Computed values

formula  case  functional  remark  ground-state spin multiplicity
gaseous SnOI⁻  anion of: iodooxotin  ωB97M-V//ωB97X-D3(BJ)  -  1
gaseous Al(tBu)  name: (tert-butyl)aluminium  ωB97M-V//ωB97X-D3(BJ)  -  1
gaseous OsOCl4⁻  anion of: tetrachlorooxoosmium  ωB97M-V//ωB97X-D3(BJ)  -  2
gaseous W(OMe)3  name: trimethoxotungsten  ωB97M-V//ωB97X-D3(BJ)  -  2
gaseous Zr(NH2)⁺  cation of: amidozirconium  ωB97M-V//ωB97X-D3(BJ)  -  3
gaseous PtO3⁺  cation of: platinum trioxide  ωB97M-V//ωB97X-D3(BJ)  spin-contaminated  2
gaseous Ir(CO)(N2)⁻  anion of: carbonyl(dinitrogen)iridium  ωB97M-V//ωB97X-D3(BJ)  -  1
gaseous NS⁻  anion of: nitrogen monosulfide  ωB97M-V//ωB97X-D3(BJ)  -  3
gaseous Hf(NH2)(NMe2)2⁺  cation of: amidobis(dimethylamido)hafnium  ωB97M-V//ωB97X-D3(BJ)  -  1
gaseous Rh(HCOO)Cl2  -  ωB97M-V//ωB97X-D3(BJ)  -  3
gaseous MoMeCl2  name: dichloro(methyl)molybdenum  ωB97M-V//ωB97X-D3(BJ)  -  4
gaseous MoCp2H⁺  cation of: bis(cyclopentadienyl)hydridomolybdenum  ωB97M-V//ωB97X-D3(BJ)  -  3
gaseous CoCl2(NH2Me)  -  ωB97M-V//PBE0-D3(BJ)  -  4
gaseous NiOBr⁺  rearranged, cation of: bromooxonickel  ωB97M-V//ωB97X-D3(BJ)  -  3
gaseous Ir(NH2)3⁻  anion of: triamidoiridium  ωB97M-V//ωB97X-D3(BJ)  -  2
gaseous Mo(OEt)5  -  ωB97M-V//PBE0-D3(BJ)  -  2
gaseous [Mo(OH)5]2  -  ωB97M-V//PBE0-D3(BJ)  a ground state's spin is unsure  3
gaseous CoI⁻  anion of: cobalt monoiodide  ωB97M-V//ωB97X-D3(BJ)  a ground state's spin is unsure  4
gaseous Ni(C5Me5)2  -  ωB97M-V//PBE0-D3(BJ)  -  3
gaseous MoBr⁺  cation of: molybdenum monobromide  ωB97M-V//ωB97X-D3(BJ)  -  5
gaseous GeI2  -  ωB97M-V//PBE0-D3(BJ)  -  1
gaseous Zr(NH2)⁻  anion of: amidozirconium  ωB97M-V//ωB97X-D3(BJ)  -  3
gaseous RuBr4  -  ωB97M-V//PBE0-D3(BJ)  -  1
gaseous IrF2  -  ωB97M-V//PBE0-D3(BJ)  -  4